DFT results

Within PBEsol on HSE06 geometries, substitutional chromium (Cr_Ge) in Ge (at the measured lattice, charge -1, spin 3/2, about C3v symmetry, nucleus: Cr with 4 Ge at 2.45 to 2.46 Å, part of the defect and with the most spin) (remark: not checked against measurements; may be spin-contaminated; sensitive to the k-mesh; rough, as it's sensitive to the k-mesh) is found to have an eQV_zz/h at the ⁵³Cr nucleus of 19.5 MHz.
Within DD-PBE0 on HSE06 geometries, Cr on Hf's site in HfZrO4 (Pc) (polar orthorhombic phase, Hf and Zr in alternate (001) planes, charge -1, spin 3/2, about C1 symmetry, nucleus: Cr with 6 O at 1.94 to 2.21 Å, part of the defect and with the most spin) (remark: not checked against measurements) is found to have an eQV_zz/h at the ⁵³Cr nucleus of -6.75 MHz.